Ir2IBr5 (space group P1) | rev-vdW-DF2 | effective mass of electrons: 0.98 mₑ
SnPt2O6 (space group C2/m), 2D sheet, 1-layer slab | HSE06+D3 | cleaving energy: 0.38 J/m^2
RbHgBiBr6 (space group P312), (11-20) surface, 3.7 Å film | HSE | surface energy γ: 0.10 J/m^2
ScNaNb2O7 (space group C2) | r²SCAN (remark: doubtful) | effective mass of electrons: 2.32 mₑ